MgO (magnesium monoxide), nitrogen–lithium complex (N_O–Li_Mg), charge +3, spin 1/2, about Cs symmetry, nucleus: Li with 3 O at 1.84 to 1.85 Å, 1 N at 1.86 Å and 3 Mg at 2.45 Å, part of the defect, 1.86 Å from the atom with the most spin | HSE06 | l = 1 component of the spin population in the atom's PAW sphere: 0.006 electrons
amorphous In-Zn mixed oxide with a molar In-to-Zn ratio of 1:1, Zn atom (bonded to 5 O; to 4 O without the defect; 3.57 Å from the defect) at an O vacancy with one H 2.0 Å away (charge -1; as H on metal; the missing O was bonded to 3 In and 1 Zn; the metals nearest to the vacant site are Zn at 1.5 Å, In at 2.0 Å, In at 2.3 Å, In at 2.8 Å and In at 3.0 Å) | LAK on r2SCAN geometries (remark: such values missed their lab check; a learned potential made the glass; it may ionize in a larger cell; metals trap two of the electrons, and in HSE06 such forms are almost never as stable as charge +1) | nuclear quadrupole coupling constant C_Q of ⁶⁷Zn: -7.8 MHz
one Cs adatom on free-standing 1L 1H-MoS2 with one substitutional Re (Re_Mo) | RPBE on r2SCAN+rVV10 geometries (remark: not checked against measurements; assumes that the spin changes freely) | ΔE‡ for passage through the sheet, relative to the landing site: 13.59 eV | penetration barrier through the sheet from the most stable site: 13.63 eV
Ir adatom on Ni(100) | r2SCAN+rVV10 (remark: this method missed its lab check on barriers) | minimum activation energy for surface diffusion by hopping: 1.175 eV | E_exch, barrier for swapping with a top-layer atom: 1.053 eV
amorphous In-Ga mixed oxide with a molar In-to-Ga ratio of 1:5, O atom (neighbours Ga at 1.87 Å (which has 4 O), Ga at 1.97 Å (4 O), In at 2.27 Å (5 O), In at 2.47 Å (6 O); 1.48 Å from the defect) at an O vacancy (charge +2; the missing O was bonded to 3 Ga; nearest metals Ga at 1.6 Å, Ga at 2.0 Å, Ga at 2.1 Å, In at 2.9 Å and Ga at 3.6 Å) | r2SCAN (remark: such values missed their lab check; a learned potential made the glass) | electric quadrupole coupling constant C_Q of the O-17 nucleus: 4.78 MHz | quadrupole asymmetry parameter η: 0.58
reaction ZrCp2Cl* → ZrCp2* + Cl* on Al-terminated D023-ZrAl3(110) | optB88-vdW//rev-vdW-DF2 (remark: this method puts whole depositions too far uphill) | reaction energy with each species adsorbed separately: 0.22 eV
3-atom bismuth nucleus on the surface of monolayer WS2, most stable configuration found, no reaction with the surface | r2SCAN+rVV10 (remark: this method missed its lab check) | per-atom dissociation energy of the supported cluster into isolated adatoms: 1.41 eV | energy required to detach a single atom from the cluster onto the bare surface as an isolated adatom: 2.16 eV | per-atom atomisation energy of the adsorbed cluster into gas-phase atoms, leaving the clean slab: 1.69 eV
slab model of the monoclinic Hf0.5Zr0.5O2 (-111) surface (P21/c, free-standing, 6 cation layers), Hf and Zr in alternate planes, with 2 H2O taken up on each face, doped with 1 Sr for Hf and 1 O vacancy per 44 Å² cell, dopants in the middle layers | r2SCAN+rVV10 (remark: not checked against measurements; sensitive to the arrangement of H) | average bond-vector distortion on doping, cation layer 1 counted from the higher-vacuum-level face of the undoped film: 0.08 angstrom | average bond-vector distortion on doping, cation layer 2 counted from the higher-vacuum-level face of the undoped film: 0.16 angstrom | average bond-vector distortion on doping, cation layer 3 counted from the higher-vacuum-level face of the undoped film: 0.55 angstrom | average bond-vector distortion on doping, cation layer 4 counted from the higher-vacuum-level face of the undoped film: 0.12 angstrom | average bond-vector distortion on doping, cation layer 5 counted from the higher-vacuum-level face of the undoped film: 0.02 angstrom | average bond-vector distortion on doping, cation layer 6 counted from the higher-vacuum-level face of the undoped film: 0.01 angstrom
(0001)-oriented α-Al2O3 with a bare surface, band of the antisymmetric Si-C stretch of CH3 bonded to Si (mixed with the rock of CH3 bonded to Si; 2 modes per cell) at the reacting site after the step SiMe3(NMe2) → SiMe3* + NMe2*, slab model with a cell area of 1.4 nm² | PBEsol (remark: not checked against measurements; other bonds also changed, which the equation doesn't show; the product may have lower forms; rough, from few k-points) | IR intensity per cell summed over both in-plane directions: 27 km/mol
fluorinated monoclinic HfO2(001), with 7.6 bridging F per nm², then modified (added HF: 0.9 per nm²), recoil ejection of H from the surface, kick along the outward normal to the H atom, which has 1 H-O bond to the surface and lies 0.04 Å below the highest atom, 1.06 nm² cell at 0 K, one trajectory after a recoil of 5.681 eV | r2SCAN molecular dynamics | maximum restoring force on the H atom: 5.88 eV/Å | height of the H atom above its initial position when the force peaks: 0.35 angstrom | polar emission angle as the H comes clear of the surface: 18 degrees | parallel kinetic energy E∥ of H on clearing the surface: 0.02 eV | E_kin of the slab at the instant the ejected H clears the surface: 0.03 eV | greatest atomic displacement in the substrate at the instant the recoiling H escapes: 0.15 angstrom
amorphous Ga-Zn mixed oxide with a molar Ga-to-Zn ratio of 1:1, Zn atom (bonded to 4 O; 3.91 Å from the defect) at interstitial H (charge +1; as a hydroxyl; nearest metals Ga at 2.4 Å, Zn at 2.6 Å, Ga at 3.2 Å, Zn at 3.4 Å and Zn at 3.6 Å) | r2SCAN (remark: not checked against measurements; a learned potential made the glass; includes a lasting rearrangement of the glass; without the cell's charged background, about 0.2 eV higher per unit of positive charge; with the core hole its sign may differ) | initial-state Zn 1s core-level binding energy shift relative to the Zn average in the defect-free film: -0.13 eV | ΔEB(Zn 1s, initial state) with respect to the same site in the defect-free cell: -0.21 eV
RhSi (rhodium monosilicide) (Pnma), interstitial molybdenum diffusion, short axis b, intermediate axis a, long axis c | RPBE on r2SCAN geometries (remark: not checked against measurements) | Em along [010]: 0.86 eV | migration barrier in all three dimensions: 1.37 eV | transition-state solution energy of Mo, highest saddle, vs. elemental bulk Mo: 4.77 eV | energy of the true interstitial relative to the lowest-energy configuration, in which it occupies a host site: 0.39 eV | direct interstitial hopping barrier (no intermediate substitutional configuration): 1.10 eV
BN (F-43m), interstitial Pd | HSE06 (remark: a lower state may be missing; not converged with the cell's size; less sure for a partly filled d or f shell; the host's gap may be too narrow; this method missed its lab check) | transition level (0/2+) above Ev: 2.25 eV | transition level (0/2+) below Ec: 3.54 eV | transition level (2−/0) above Ev: 4.81 eV | transition level (2−/0) below Ec: 0.98 eV
CH3CNC(CH2)CH2 adsorbed on Co/Si-terminated CoSi2(110) | rev-vdW-DF2 (remark: the surface itself rearranges) | minimum adsorbate–surface C–Si distance: 1.92 angstrom | minimum adsorbate–surface C–Co distance: 2.33 angstrom | minimum adsorbate–surface N–Co distance: 2.09 angstrom | longest C-C bond length in the adsorbate: 1.52 angstrom | maximum C–N bond distance in the adsorbate: 1.47 angstrom
amorphous 2:1:3 indium-gallium-zinc oxide, O atom (bonded to 2 In, 1 Ga and 1 Zn at 1.98 to 2.25 Å), sample 5, generated by quenching, no defect introduced | r2SCAN (remark: such values missed their lab check; a learned potential made the glass) | electric quadrupole coupling constant C_Q of the O-17 nucleus: -2.17 MHz | quadrupole asymmetry parameter η: 0.55
SiO2(101) surface (α-cristobalite) bearing 4.9 OH/nm² as single silanols, reaction O-SiH2Me* + O3 → O-SiH2(OOOMe)* (oxidant's insertion; following O-H* + SiH3Me → O-SiH2Me* + H2; the grafted Si is bonded to one O of the surface), 1.63 nm² simulation cell | transition-state theory on HSE06-D3(BJ)//r2SCAN+rVV10 (remark: not checked against measurements; a lower path may exist; one determinant describes ozone poorly) | log₁₀ of the first-order rate constant for reaction from the adsorbed state, in s⁻¹, at 300 °C: 2.5 | log₁₀ of the first-order rate constant for reaction from the adsorbed state, in s⁻¹, at 400 °C: 3.8
Nb-for-W substitution in amorphous Ni55W45, site-averaged | r2SCAN (remark: a learned potential made the glass) | QTAIM charge of Nb: 1.01 e | atoms-in-molecules (AIM) volume of Nb: 13.7 Å³ | magnetic moment per Nb atom: 0 Bohr magnetons | shortest interatomic distance from Nb: 2.52 angstrom
MoO2(acac)2 adsorbed on Mo(321) precovered with 5.4 CH3 per nm², 1.67 nm² cell, acac: acetylacetonate | r2SCAN+rVV10//rev-vdW-DF2 (remark: the same calculation in rev-vdW-DF2 missed its lab check on clean surfaces; the layer rearranges into a higher form than its reference, and a lower one may exist; an adsorbed state may be short-lived; the search may have missed a lower arrangement of the layer; it binds differently on the clean surface) | E_ads − E_ads(clean surface), positive if weaker: 2.52 eV
gas-phase dissociative ionization e⁻ + ZrCl3(NMe2) → ZrCl3 + NMe2⁺ (rearranged) + 2 e⁻ | ωB97M-V//ωB97X-D3(BJ) (remark: not checked against measurements) | minimum energy thermochemically required for the reaction at 0 K: 9.58 eV
glassy InGaZnO4, O atom (bonded to 2 In and 2 Zn; 3.85 Å from the defect) at an O vacancy with one H 2.7 Å away (charge -1; as H on metal; the missing O was bonded to 1 In and 2 Zn; the metals nearest to the vacant site are Zn at 1.2 Å, Zn at 1.8 Å, In at 2.3 Å, Ga at 2.9 Å and Ga at 2.9 Å) | r2SCAN (remark: such values missed their lab check; a learned potential made the glass; metals trap two of the electrons, and in HSE06 such forms are almost never as stable as charge +1) | electric quadrupole coupling constant C_Q of the O-17 nucleus: 3.49 MHz | quadrupole asymmetry parameter η: 0.32
HfN (hafnium(III) nitride) (Fm-3m), osmium diffusing by the vacancy mechanism, substitutional on the N site, paired with V_N | optB86b-vdW on r2SCAN geometries (remark: the same calculation in r2SCAN missed its lab check) | extrinsic diffusion activation energy (fixed vacancy concentration): 3.17 eV
AlN (aluminium nitride), magnesium–hafnium complex (Mg_Al–Hf_Al), charge +1, spin 1/2, about Cs symmetry, nucleus: N with 4 Al at 1.89 to 1.90 Å, 2.89 Å from the atom with the most spin | PBEsol on HSE06 geometries | isotropic hyperfine parameter A_iso of ¹⁴N: 1.53 MHz | dipolar hyperfine coupling T of ¹⁴N (A∥ = A_iso + 2T): 3.41 MHz | CQ(¹⁴N): 0.41 MHz | spin density integrated over the atom's Voronoi cell: 0.065 electrons
bare Co(0001), ordered monolayer of the carboxylic acid C13H23F3O2 (R-COOH → RCOO* + ½ H2, R = 12,12,12-trifluorododecyl), 4.76 molecules per nm², 1 per cell | BEEF-vdW on rev-vdW-DF2 geometries (remark: this kind of calculation missed its lab check; such changes were mostly too negative) | work function shift ΔΦ on coating: 0.20 eV
Si•(Si₂Ge) dangling bond near the SiO2/Si0.5Ge0.5(001) interface with the Si0.5Ge0.5 held to the Si in-plane lattice, 0.8 Å into the Si0.5Ge0.5 from interface 2, total charge 0, reaction: Si-H + NH3 → Si-NH2 + H2 | r2SCAN+rVV10 (remark: one path at one site in one model; may include a change elsewhere in the stack; not checked against measurements) | initial-state energy relative to the isolated neutral passivated site and gas-phase NH3: 0.45 eV | energy of the transition state with respect to a lone neutral passivated site and a free NH3 molecule: 1.48 eV | energy of the reaction end point, taking the isolated charge-neutral passivated site plus NH3(g) as zero: 0.40 eV